* CHCH(O)CHCHC on the (110) surface of tungsten: rev-vdW-DF2 shortest bond from adsorbate C to surface W 2.05 Å, shortest bond from adsorbate O to surface W 2.12 Å, longest C-C bond length within the adsorbate 1.57 Å, C-O bond length within the adsorbate 1.44 Å